Computed values

## monoclinic Y2Ni2Cu3 [No. 12], Cu_{Ni}[0] defect, 28-atom cell
DFT-r2SCAN results
electronic DOS in a window of about ±0.4 eV centered on the Fermi energy: 0.561 states/eV per atom

## tetragonal Ba2Zn4AlSn3 [No. 115]
DFT-r2SCAN results
unit-cell edge length a: 4.631 Å
unit cell dimension c: 11.48 Å
mass density: 6.200 g/cc
⟨dNN⟩: 2.901 Å
mean nearest-neighbour (NN) distance of barium for a coordination number of 16: 3.617 Å

## CoSnF6 [R-3]
DFT-PBEsol results
enthalpy of formation: -2.2 eV per atom

## monoclinic LaPdGa2Si [No. 5]
DFT-r2SCAN results
electronic DOS in a window of about ±0.4 eV centered on the Fermi energy: 0.263 states/eV per atom

## tetragonal BaYIn2(110) [No. 123], 11.0 Å film
DFT-HSE06 results
electronic DOS in a window of about ±0.2 eV centered on the Fermi energy: 0.397 states/eV per atom

## hexagonal Nb4InGaB2 [No. 187], Ge_{Ga} defect, 1 in 4
DFT-r2SCAN results
substitutional energy: -0.2 eV

## tetragonal LaPd9In2 [No. 123], Ga_{In} defect, 1 in 4
PET-MAD-S 1.6 (machine-learned potential) results
substitutional energy: 0.1 eV

## Y5Sc4In4 [P-1]
r2SCAN+SOC results
electronic DOS in a window of about ±0.4 eV centered on the Fermi energy: 0.983 states/eV per atom

## orthorhombic Hf3Ti2C2N3 [No. 44], V_{Hf}[0] defect (site 3 of 3), 50-atom cell
optB88-vdW results
electronic DOS in a window of about ±0.4 eV centered on the Fermi energy: 0.243 states/eV per atom

## trigonal Mo3VSe7Te [No. 156], As_{Se} defect (site 4 of 7), 1 in 21
r2SCAN+D3(BJ) results
electronic DOS in a window of about ±0.4 eV centered on the Fermi energy: 0.199 states/eV per atom
spin polarization near EF: 18.56 %
net spin magnetisation per cell: 2.589 μB
max. atomic spin moment ms: 1.007 μB

## SnPb2P2Se6 [P3]
PET-OMAD-S (machine-learned potential) results
incompressibility: 37 GPa

## Pt2CuAl [Pmmm]
optB88-vdW results
calculated band gap: 0.0 eV